{"formula": "CuHgCl3", "sg": "P21/m", "xc": "r²SCAN+rVV10", "energy of formation [eV/atom]": -0.7}
{"formula": "RbNaCO₃", "sg": "P6₃/mmc", "xc": "r2SCAN", "energy of formation [eV/atom]": -1.9}